Computed values

With DFT (r2SCAN), we obtain for the 197Au nuclear gamma resonance (NGR) spectrum of La2Mg4CuAu (space group Amm2) a quadrupole splitting (Au) of 3.42 mm/s, a field gradient Vzz (Au) of 32.3 ×10²¹ V/m² and a field gradient's asymmetry (Au) of 0.02.
With DFT (r2SCAN), we obtain for HoAuAl (space group Pnma) a field gradient Vzz (Au) of 11.0 ×10²¹ V/m², a field gradient's asymmetry (Au) of 0.80, a quadrupole coupling size (Au) of 145 MHz and a highest NQR line (Au) of 80.1 MHz.
Calculations on Pt2CrSe6 (space group C2/m) with r²SCAN + spin-orbit coupling yield an orbital moments (spins along [301], Cr) of -0.016 μB and an orbital moments (spins along b, Cr) of -0.018 μB.
Calculations on Cs2AgVCl6 (space group C2/m) with r²SCAN + spin-orbit coupling yield an orbital moments (spins along [1 0 −0.02], V) of -0.040 μB.
Calculations on Li2YAtO6 (space group R-3) with DFT (r2SCAN) yield an energy above hull of 62 meV/atom.
Calculations on the point defect Mg_i in ringwoodite (dimagnesium silicate) (at the defect's most favorable μ limit) with r²SCAN with HSE06 band edges (remark: further charges may be stable) yield a formation energy with Fermi level at valence band top (charge +2) of -3.27 eV and a formation energy with Fermi level at valence band top (charge +1) of 1.75 eV.
With r²SCAN+rVV10 and r²SCAN, we obtain for Ag2CdSnSeS3 (space group Cm) a hole polaron mass of 0.64 m_e.
Calculations on holes in pseudowollastonite-type BaGeO3 (space group C2/c) with HSE06 + spin-orbit coupling (remark: The holes are so heavy that they may hop rather than move in bands, which the calculation assumes) yield a highest power factor over relaxation time (300 K) of 4.7 ×10¹⁰ W/(m K² s).
Calculations on p-type carriers in Na2(NH3)2B12H12 (space group P-3m1) with HSE06 + spin-orbit coupling (remark: The holes are so heavy that they may hop rather than move in bands, which the calculation assumes) yield a Seebeck coefficient at 900 K (doping 1e+18 per cm³) of 911 μV/K, a Seebeck coefficient at 900 K (doping 1e+19 per cm³) of 713 μV/K, a Seebeck coefficient at 900 K (doping 1e+20 per cm³) of 515 μV/K and a Seebeck coefficient at 900 K (doping 1e+21 per cm³) of 317 μV/K.
Calculations on MnWF6 (space group R-3) with r²SCAN + spin-orbit coupling yield a magnetic anisotropy constant of -41.7 MJ/m³ and a magnetic anisotropy energy of -15 meV per magnetic atom.
Calculations on Na2ZnGe2S6 (space group Cc) with DFT (r2SCAN) yield a rms displacement along one axis at 0 K (Na) of 0.085 Å, a rms displacement along one axis at 0 K (Zn) of 0.051 Å, a rms displacement along one axis at 0 K (Ge) of 0.043 Å and a rms displacement along one axis at 0 K (S) of 0.058 Å.
With r²SCAN+rVV10, we obtain for Al(111) in contact with MoO2(100) (tugarinovite type) (remark: this method failed its lab check) a contact angle of 54 degrees.
With DD-RSH-CAM, we obtain for the point defect Vac_Te in TlBiTe2 (thallium bismuth ditelluride) (space group R-3m) (remark: further charges may be stable) a transition level above valence band (+2/0) of 0.39 eV, a transition level below conduction band (+2/0) of 0.10 eV, a transition level above valence band (0/-2) of 0.45 eV and a transition level below conduction band (0/-2) of 0.04 eV.
Calculations on Rb2OsBr5Cl (space group I4mm) with r²SCAN+rVV10 yield a quadrupole coupling size (Os) of 645 MHz and a highest NQR line (Os) of 322 MHz.
Calculations on the 197Au nuclear gamma resonance (NGR) spectrum of BaAuScS3 (space group P21/m) with DFT (r2SCAN) yield a quadrupole splitting (Au) of 2.25 mm/s, a field gradient Vzz (Au) of 21.1 ×10²¹ V/m² and a field gradient's asymmetry (Au) of 0.21.
With r²SCAN with HSE06 band edges, we obtain for interstitial Cd in Cd3SiO5 (space group P4/nmm) (in the growth that favours it most) (remark: further charges may be stable) a formation energy with Fermi level at valence band top (charge +2) of -1.97 eV, a formation energy with Fermi level at valence band top (charge +1) of 0.48 eV and a formation energy with Fermi level at valence band top (charge 0) of 2.98 eV.
Calculations on NiPd3Cu2 (space group Cmmm) with DFT (r2SCAN) yield a field gradient Vzz (Ni) of 2.02 ×10²¹ V/m², a field gradient's asymmetry (Ni) of 0.04, a quadrupole coupling size (Ni) of 7.90 MHz and a highest NQR line (Ni) of 3.95 MHz.
With r²SCAN+rVV10, we obtain for P4/mmm FeNi(101) on P6/mmm CoSn(0001) a work of separation of 4.20 J/m² and a contact potential of -0.03 eV.
Calculations on O-form phosphorus(V) oxide (calculated at 300 K) with DFT (r2SCAN) yield a lattice thermal conductivity of 4.9 W/(m K), an isotopically pure lattice thermal conductivity of 4.9 W/(m K), a lattice thermal conductivity in 100 nm grains of 4.0 W/(m K), a lattice thermal diffusivity of 2.5 mm²/s and a heat capacity weighted anharmonic linewidth percent of frequency of 1.3.
With r²SCAN with HSE06 band edges, we obtain for La on Ba's site in NiAs-type BaO (space group P63/mmc) (in the growth that favours it most) (remark: further charges may be stable) a formation energy with Fermi level at valence band top (charge +2) of -2.81 eV, a formation energy with Fermi level at valence band top (charge +1) of -3.05 eV and a formation energy with Fermi level at valence band top (charge 0) of 0.74 eV.
With HSE06 + spin-orbit coupling, we obtain for n-type carriers in AgBSe2 (space group I-42d) a highest power factor over relaxation time (300 K) of 9.1 ×10¹⁰ W/(m K² s), a highest power factor over relaxation time (600 K) of 35 ×10¹⁰ W/(m K² s) and a highest power factor over relaxation time (900 K) of 64 ×10¹⁰ W/(m K² s).
With DFT (r2SCAN), we obtain for Ti4WIr (space group P-3m1) a field gradient Vzz (W) of -5.59 ×10²¹ V/m², a field gradient Vzz (Ir) of -6.13 ×10²¹ V/m², a field gradient's asymmetry (Ir) of 0.00, a quadrupole coupling size (Ir) of 121 MHz and a highest NQR line (Ir) of 60.5 MHz.
With DFT (r2SCAN), we obtain for AlPO4 (space group P21) (remark: signs depend on the cell's orientation) an ions' part of the Pockels coefficient (r43) of 0.04 pm/V and an ions' part of the Pockels coefficient (r41) of -0.03 pm/V.
With DFT (r2SCAN), we obtain for Pd2Pt2Au3 (space group C2/m) a field gradient Vzz (Pt) of -6.87 ×10²¹ V/m² and a field gradient's asymmetry (Pt) of 0.16.
With DFT (r2SCAN), we obtain for Ca2CrAl3 (space group P63/mmc) a field gradient's asymmetry (Al) of 0.21.
With r²SCAN+rVV10 with HSE06 band edges, we obtain for PtS2 on PbI2 an electron barrier from the lower sheet into the upper of 0.067 eV.
Calculations on ZnO (zinc(II) oxide) (space group P63mc) with DFT (r2SCAN) yield a rms displacement along one axis at 298 K (O) of 0.085 Å.
With r²SCAN+rVV10, we obtain for F-43m InP(100) on I-42d CdSnAs2(100), fit 3 an interface dipole of 0.35 eV.
Calculations on the point defect O_N in MgZn2N2 (space group P-3m1) (μi fixed by the host's decomposition phases) with r²SCAN with HSE06 band edges (remark: further charges may be stable) yield a formation energy with Fermi level at valence band top (charge +1) of 0.15 eV.
Calculations on Hf2IrB2 (space group P4/mbm) with DFT (r2SCAN) yield a field gradient Vzz (Hf) of 5.48 ×10²¹ V/m², a field gradient's asymmetry (Hf) of 0.95, a quadrupole coupling size (Hf) of 447 MHz, a highest NQR line (Hf) of 86.4 MHz, a field gradient Vzz (Ir) of 8.76 ×10²¹ V/m² and a field gradient's asymmetry (Ir) of 0.00.
With DFT (r2SCAN), we obtain for V6FeSi (space group Pm-3) a Curie Weiss temperature of -41 K.
With r²SCAN + spin-orbit coupling, we obtain for Sn2P2Se6 (tin hexaselenohypodiphosphate) (space group P21/c) (remark: The undoped crystal's own electrons and holes change the coefficient by 10 μV/K or more up to 10¹⁸ per cm³ at 900 K, and the second set's often at heavier doping and lower temperature too. Those values hang on the gap, and on giving electrons and holes the same relaxation time. r2SCAN usually makes a gap too narrow. HSE06 gives these bands a gap of 1.67 eV) a undoped conductivity over relaxation time (600 K) of 2.3e-05 ×10¹⁸ per Ω m s.